{"compound": "AlIn3AsSb3", "space_group": "Cm, monoclinic", "method": "r2SCAN", "direction-averaged hole mass m_h (harmonic mean) [mₑ]": 0.077, "G_VRH [GPa]": 26.46, "Hill-averaged Young's modulus [GPa]": 67.42, "excess enthalpy over a mechanical mixture of I-42m In4AsSb3 and I-42m Al4AsSb3 [meV atom⁻¹]": 2.332, "Hill-averaged Poisson ratio": 0.274, "Vickers hardness H_V from an empirical formula [GPa]": 3.995}